First-principles data

1. Ti on Hf's site in a stack of amorphous HfO2 between TiN(001) electrodes, 8.7 Å from the electrode's outer plane at interface 2, in the amorphous HfO2, at a site bonded to 6 O, 8.6×10¹³ per cm²: r²SCAN (remark: one site in one model; not checked against measurements) formation energy at the electrode's Fermi level against hcp Ti and hcp Hf 0.95 eV